Calculations on an ultrathin sheet of PVS4 in C2/m, #12 (1L) with r2SCAN+D3(BJ) yield a net moment of 0.33 μB/atom.
Calculations on the (100) face of CoPt3Ni2 in C2/m, #12 (12.9-Å-thick slab) with r²SCAN yield a net moment of 0.82 μB/atom.
With AM05, we obtain for the (110) face of CoPt4Ni in P4/mmm, #123 (7.7-Å-thick slab) a net moment of 0.61 μB/atom.
With HSE06, we obtain for CoIn2Cu2 in Fmmm, #69 a net moment of 0.39 μB/atom.
Calculations on an ultrathin sheet of VSe2 in P6_3/mmc, #194 (2-layer slab) with rVV10 yield a net moment of 0.28 μB/atom.
With r²SCAN, we obtain for the (11-20) surface of Co2PdNi4 in R3m (5.0 Å film) a net moment of 1.03 μB/atom.
With WC, we obtain for the (100) face of La2Mn2O3Se2 in I4/mmm, #139 (6.0-Å-thick slab) (remark: not the ground state) a net moment of 0.98 μB/atom.
With mBEEF, we obtain for NiCo3B2 in Fmm2, #42 a net moment of 0.67 μB/atom.
Calculations on the (11-20) face of VTlF2 in R-3m, #166 (9.8-Å-thick slab) with HSE06 yield a net moment of 0.76 μB/atom.
With LDA, we obtain for W3Fe4Ga in Pmmm (remark: doubtful: the run may have ended in a false, metastable or unconverged electronic or spin state) a net moment of 0.00 μB/atom.
Calculations on the (11-20) face of InMnVF6 in P312, #149 (5.5-Å-thick slab) with r2SCAN+rVV10 yield a net moment of 0.78 μB/atom.
With r2SCAN+rVV10, we obtain for the (110) face of Sc4NbCo5 in P4/mmm, #123 (8.7-Å-thick slab) a net moment of 0.24 μB/atom.